Simulation summary

The (101) face of Ba5Sn2O9 (barium tin oxide) (space group C2, #5) was studied in DFT-r2SCAN, where its surface formation energy equals 0.61 J/m².

Within DFT-r2SCAN, Ni5CuZn2N (nickel copper zinc nitride) (space group P4/mmm, #123) is found to have a bulk elastic modulus of 196 GPa.

Within DFT-r2SCAN, Ba2LaYPd4 intermetallic (space group Pm, #6) is found to have a volume per atom of 27.2 Å³/atom.

Within r²SCAN+rVV10, KB4N4 (space group R-3m, #166) is found to have a calculated VBM–CBM gap of 0.00 eV.

Within derived from HSE06, and from the study of doping limits (r²SCAN, against HSE06's band edges), Al2Te3 (aluminum telluride) (space group Cc, #9) is found to have a separation of the n-type and p-type Fermi-level pinning energies of 1.82 eV.

Within r²SCAN+U, TiWO5 (titanium tungsten oxide) (space group C2/m, #12) is found to have a ρ of 5.69 g cm⁻³ and an E_hull (compound itself excluded from the hull) of 71 meV atom⁻¹.

MgCd2Se3 (magnesium cadmium selenide) (space group Cmc21, #36) was studied in r²SCAN+rVV10, where its volume per atom equals 27.6 Å³/atom.

The (0001) face of KSc3O4 (potassium scandium oxide) (space group R-3m, #166) was studied in DFT-PBEsol, where its E_vac − E_F equals 2.78 eV.

The (013) face of NiTh2N3 (nickel thorium nitride) (space group Immm, #71) was studied in RPBE, where its RPBE adsorption energy of H equals -0.70 eV.

Within r²SCAN+rVV10, Na6O(SO4)2 (space group Fm-3m, #225) is found to have a ρ of 2.62 g cm⁻³, an E_hull (compound itself excluded from the hull) of -10 meV atom⁻¹ and an E_coh of 4.18 eV atom⁻¹.

The (001) surface of HfAu9 (space group C2/m) was studied in DFT-r2SCAN, where its surface formation energy equals 0.98 J/m².

Within DFT-r2SCAN, RbNi14Cu7Zn5Te2 (space group P4mm, #99) is found to have a ρ of 8.22 g cm⁻³, an E_hull (compound itself excluded from the hull) of 57 meV atom⁻¹, an E_coh of 3.76 eV atom⁻¹ and a N(E_F) of 0.45 per eV per atom.

SrLa2AlO4N (space group I4/mcm, #140) was studied in DFT-HSE06, where its formation enthalpy equals -2.76 eV atom⁻¹.

Ti2AuGa5 (space group P4/mmm) was studied in DFT-r2SCAN, where its magnetic moment per atom equals 0.00 μ_B/atom.

WMoB8 (space group P-6m2) was studied in DFT-r2SCAN, where its ρ equals 7.38 g cm⁻³, its E_hull (compound itself excluded from the hull) equals 8 meV atom⁻¹, its E_coh equals 6.56 eV atom⁻¹ and its N(E_F) equals 0.10 per eV per atom.

Within DFT-r2SCAN, Mn2TaN3 (space group Cmc21) is found to have a modulus of rigidity of 45 GPa and an elastic modulus of 122 GPa.